Within r²SCAN+D3(BJ), InAlCl6 [C2] (+1% uniaxial strain along [100]) is found to have a cell volume per atom of 24.4 A^3/atom. Within r2SCAN, NaGaCr2O8 [C2/m] (+2.4% biaxial strain in the (100) plane) is found to have a cell volume per atom of 13.5 A^3/atom. Within PET-OMat-S (machine-learned potential), In2Te [P63/mmc] is found to have a cell volume per atom of 33.3 A^3/atom. Within r2SCAN, Pt2Ni3B2 [C2/m] (at 3 GPa) is found to have a cell volume per atom of 10.4 A^3/atom. CaRh2O6 [P-31m] was studied in SevenNet-0 (machine-learned potential), where its cell volume per atom equals 13.0 A^3/atom. Within r2SCAN, MgSnSb2O8 [C2/m] is found to have a cell volume per atom of 13.5 A^3/atom. NbRuIrCu [Pmmm] was studied in PET-OMAD-S (machine-learned potential), where its cell volume per atom equals 13.9 A^3/atom. Mg3S2Te [P-3m1] was studied in optPBE-vdW, where its cell volume per atom equals 20.7 A^3/atom. Within r2SCAN, Y3MnFeSb3O14 [R-3m] is found to have a cell volume per atom of 12.3 A^3/atom. V8Au [I4/mmm] (+1% uniaxial strain along [001]) was studied in r2SCAN, where its cell volume per atom equals 13.7 A^3/atom. Within WC, SnPbMg2Se2Te2 [P3m1] (-3% biaxial strain in the (0001) plane) is found to have a cell volume per atom of 29.9 A^3/atom. UPt4Sn [F-43m] was studied in PBEsol, where its cell volume per atom equals 17.9 A^3/atom.